Formula & Space group & System & Theory & Remark & Result \\
\hline
zinc-blende InP & F$\bar{4}$3m, #216 & substitutional Ta impurity at the In site, net spin moment: 0 μB for charge +2, 1 μB for charge +1 & DD-r²SCAN & the carrier changes its orbital on the way; from an extrapolated curve; such barriers missed their lab check, and real ones can be far lower & classical electron trapping barrier from configuration-coordinate potential energy curves, defect charge +2 before capture 0.93 eV \\
alpha-quartz GeO$_2$ & - & substitutional B impurity at the Ge site, net spin moment: 1 μB for charge 0, 0 μB for charge -1 & HISS & other motions may carry the capture; the carrier changes its orbital on the way; one vibration describes it poorly; such barriers missed their lab check, and real ones can be far lower & Marcus activation energy for hole capture by the defect in charge state -1 0.08 eV \\
HfO$_2$ & Pca2$_1$, #29 & C-H pair (C$_{O}$–H$_{i}$), charge +3, at a 3-fold site of O, C1 symmetry, local vibrational mode: the 2nd highest of 5, a bend or wag of H across its bond to C & DFT (r2SCAN) & - & harmonic frequency shift on replacing the defect's hydrogen with deuterium -362.0 1/cm; harmonic frequency ratio r = ω(H)/ω(D) for deuterium substitution of the defect's hydrogen 1.361; harmonic isotopic shift Δν relative to ¹²C on ¹³C labeling of the defect's C atom -1.2 1/cm \\
surface reaction Ru(acac)2(CO)$_2$* -> Ru(acac)(CO)$_2$* + acac* on the (10$\bar{1}$5) surface of Ru precovered with 5.9 NH per nm² & - & 1.69 nm² cell, acac: acetylacetonate & r²SCAN+rVV10//rev-vdW-DF2 & the same calculation in rev-vdW-DF2 missed its lab check on clean surfaces' barriers; the layer rearranges into a higher form than its reference, and a lower one may exist; the search may have missed a lower arrangement of the layer; the clean surface was searched harder than the layer; DFT didn't follow the whole path; the clean surface's value is doubtful; it binds differently on the clean surface & E$_{TS}$(covered) − E$_{TS}$(clean), both relative to the gas phase 3.22 eV \\
I loss from SiF$_2$I* to give SiF$_2$* and I* on the Si-terminated (210) facet of HfSi (axis convention b < c < a) & - & - & optB88-vdW//rev-vdW-DF2 & the same calculation in rev-vdW-DF2 missed its lab check & forward activation barrier from the adsorbed reactant 0.07 eV \\
amorphous SiO$_2$ bearing 2.1 trimethylsiloxy groups and 2.1 OH groups per nm² & - & etch step (*O)3Si(OSi(CH3)3) + HCl(g) → (*O)3SiCl + Si(CH3)3(OH)(g) (HCl replacing OSi(CH3)3), at the Si atom initially coordinated to four O atoms at 1.59, 1.61, 1.65 and 1.65 Å, breaking the 1.59 Å bond, 1.45 nm² supercell & rev-vdW-DF2//r²SCAN+rVV10 & not checked against measurements; one patch of a glass that a learned potential made; one site of one small amorphous model & adsorption energy ΔE$_{ads}$ of the unreacted species (more negative = more strongly bound) -0.38 eV; overall reaction energy (isolated reactants to isolated products) 0.59 eV; reaction energy before product desorption (relative to isolated reactants) 0.19 eV; energy required to desorb the volatile reaction product 0.39 eV \\
4H-SiC & P63mc & Si on C's site next to interstitial F, on the hexagonal site of C, net spin 1 μB at charge 0 and 0 μB at charge -1 & DFT (r2SCAN) & one charge is never the lowest (negative U); this method missed its lab check & (0/−) level relative to the valence band maximum 0.88 eV; (0/−) level's depth below the conduction band minimum 1.73 eV \\
O-deficient, Li-doped monoclinic HfO$_2$ (P21/c), 6.25% of cation sites holding Li and 4.69% of O sites empty for charge neutrality & - & fully relaxed Hf$_{30}$Li$_2$O$_{61}$ supercell, one special quasi-random structure & DFT (r2SCAN) & not checked against measurements & mean high-frequency relative permittivity 4.37 \\
clean α-Al$_2$O$_3$(0001) surface & - & band of the Si-O stretch of O bonded to three Al and Si (mixed with the symmetric Al-O stretch of O bonded to three Al and Si; one mode per cell) at the reacting site after the step SiMe3Cl → SiMe3* + Cl*, A$_{cell}$ = 1.4 nm² & r²SCAN+rVV10 & other bonds also changed, which the equation doesn't show; the product may have lower forms & ⟨d⟩ of the stretching bonds 1.726 Å; interatomic force constant along the bond axis, from the Cartesian Hessian 13.1 eV/Å²; contribution of the assigned motion to the band 58 % \\
an O vacancy in amorphous In-Ga oxide (In:Ga = 2:1) & - & 29 sampled sites that can trap electrons, Fermi level at the conduction band minimum & DFT (r2SCAN) & a learned potential made the glass; not checked against measurements & fraction of sites for which q = +2 is the stable charge state 97 %; fraction of sites for which q = 0 is the stable charge state 3 % \\
Ta$_2$C & P$\bar{3}$m1, #164 & F bound to the C vacancy, F coordination: 6 Ta, incl. E$_f$(V_C) vs. elemental C, F source: F$_2$ gas & DFT (r2SCAN) & not checked against measurements & dissolution energy neglecting zero-point vibrations 1.58 eV; solution energy E$_{sol}$ including zero-point energy 1.59 eV \\
the reaction Rh(acac)(CO)2* → Rh(CO)2* + acac* on Rh(100) & - & acac: acetylacetonate & harmonic transition-state theory on r²SCAN+rVV10//rev-vdW-DF2 & the same calculation in rev-vdW-DF2 missed its lab check on barriers & log10 of the forward rate constant in s⁻¹ at 200 °C 2.3; log10 of the forward rate constant in s⁻¹ at 300 °C 4.4; log10 of the forward rate constant in s⁻¹ at 400 °C 5.8; log₁₀(k_−1/s⁻¹), reverse step, per site with θ = 1 for each reacting adsorbate, T = 300 °C 5.4; log₁₀ of the surface reaction probability per collision from the gas phase at 300 °C 0.0 \\
adsorbed TiCl$_3$ on Al-terminated Al$_3$Ti(110) carrying 10.7 pre-adsorbed C per nm² & - & lateral cell area: 1.4 nm² & RPBE//rev-vdW-DF2 & the same calculation in rev-vdW-DF2 missed its lab check on clean surfaces; the surface itself rearranges; a ligand has nearly left the adsorbed molecule; the layer has a lower arrangement that the search missed; may include a further rebuilding of the surface & chemisorption or physisorption energy (negative if bound) -3.30 eV \\
GaAs(100)-(2×2), ending in As dimers with one H each & - & C atom (in C5H16NSi, which has no bond to the surface; bonded to 3 H and N; one of 2 alike) of reacted SiMe3(NMe2) (turned into C5H16NSi (with H from the slab, with no bond to the surface)), adsorption density 0.78 nm⁻² & r²SCAN ΔSCF on r²SCAN+rVV10 geometries & its lab check passed, but had no case like this; other products may be lower & C 1s core-level binding energy (CLBE, from the surface's pre-adsorption vacuum level, aligned to one measured peak) 291.77 eV \\
adsorbed CO on the mixed Ni/Si-terminated (111) surface of NiSi with a CO precoverage of 8.6 per nm² & - & lateral cell area: 1.16 nm² & r²SCAN+rVV10//rev-vdW-DF2 & the same calculation in rev-vdW-DF2 missed its lab check on clean surfaces; the layer rearranges into a higher form than its reference, and a lower one may exist & chemisorption or physisorption energy (negative if bound) -0.40 eV; change in adsorption energy relative to the clean surface (positive = weaker binding) 0.68 eV \\
ZrSiO4 & I41/amd & Al on Si's site, charge +1, spin 1, about C2 symmetry, nucleus: O with 1 Si at 1.63 Å and 2 Zr at 2.13 to 2.32 Å, 2.79 Å from the atom with the most spin, mean of 2 alike & hybrid DFT (HSE06) & a lower, rearranged state exists & isotropic part of the ¹⁷O hyperfine tensor -2.94 MHz; A$_{dip}$(¹⁷O) (A∥ = A$_{iso}$ + 2A_dip) -3.33 MHz; ¹⁷O quadrupolar coupling constant C$_Q$ 3.02 MHz; asymmetry of the EFG tensor 0.77; integrated spin magnetization in the atom's Voronoi volume 0.036 electrons; site-projected net spin of s character (PAW sphere) 0.001 electrons \\